Computed values

Calculations on a film, in (10-10) orientation, of LaNi2Ga (about 11 Å thick (on the ordered crystal's own axes)) with vdW-DF2 (remark: doubtful) yield a density of states within about 0.2 eV of the Fermi level of 0.723 states/eV per atom.

With HSE06 hybrid DFT, we obtain for the (001) HfMn4P2 surface (No. 136) (9.0 Å film) a density of states within about 0.2 eV of the Fermi level of 0.437 states/eV per atom.

Calculations on the (110) TiVMoCo surface (No. 99) (10.6 Å film) with r2SCAN meta-GGA yield a density of states within about 0.2 eV of the Fermi level of 0.964 states/eV per atom.

With HSEsol, we obtain for AuAg2In (No. 164) a density of states within about 0.2 eV of the Fermi level of 0.242 states/eV per atom and a mean Fermi velocity of 12.40 10⁵ m/s.

Calculations on a film, in (0001) orientation, of Fe2Al (about 10 Å thick ({111} on the underlying cubic axes)) with HSE06 hybrid DFT yield a density of states within about 0.2 eV of the Fermi level of 0.298 states/eV per atom, a spin polarisation near the Fermi level of -0.80 % and a largest spin moment on one atom of 2.938 μB.

Calculations on the (0001) PdNi2Sn4 surface (No. 166) (8.9 Å film) with r2SCAN meta-GGA yield a density of states within about 0.2 eV of the Fermi level of 0.531 states/eV per atom.

Calculations on the (10-10) face of kotulskite (palladium monotelluride) (7.2 Å film) with WC (remark: doubtful) yield a density of states within about 0.2 eV of the Fermi level of 0.554 states/eV per atom.

With DFT (PBEsol), we obtain for CdSn4Te5 (I4) a density of states within about 0.2 eV of the Fermi level of 0.129 states/eV per atom.

With r2SCAN meta-GGA, we obtain for a film, in (110) orientation, of MnRhTe (about 11 Å thick (on the ordered crystal's own axes), with Fe for the outermost Mn) a density of states within about 0.2 eV of the Fermi level of 0.432 states/eV per atom, a spin polarisation near the Fermi level of 39.73 % and a largest spin moment on one atom of 4.195 μB.

With r2SCAN meta-GGA, we obtain for the (101) surface of CoNi5 (P4/mmm) (9.5 Å film) a density of states within about 0.2 eV of the Fermi level of 0.963 states/eV per atom, a spin polarisation near the Fermi level of -69.63 % and a largest spin moment on one atom of 2.051 μB.

With HSE06 hybrid DFT, we obtain for the (010) Hf3Pt2PdZnIn2 surface (No. 38) (19.3 Å film) a density of states within about 0.2 eV of the Fermi level of 0.368 states/eV per atom.

Calculations on the (11-20) Pt2NiSi4 surface (No. 166) (7.5 Å film) with HISS yield a density of states within about 0.2 eV of the Fermi level of 0.290 states/eV per atom.

With r2SCAN meta-GGA, we obtain for Mg5PdCu4 (No. 123) a density of states within about 0.2 eV of the Fermi level of 0.327 states/eV per atom.

With DFT (PBEsol), we obtain for the (110) RhCoAl2 surface (No. 225) (8.2 Å film) a density of states within about 0.2 eV of the Fermi level of 0.575 states/eV per atom.

With DFT (PBEsol), we obtain for the (010) surface of Ca2Pd2Ga (C2/c) (11.3 Å film) a density of states within about 0.2 eV of the Fermi level of 0.480 states/eV per atom.

With r²SCAN+SOC, we obtain for HfZrAuAg (No. 99) a density of states within about 0.2 eV of the Fermi level of 0.507 states/eV per atom and a mean Fermi velocity of 4.608 10⁵ m/s.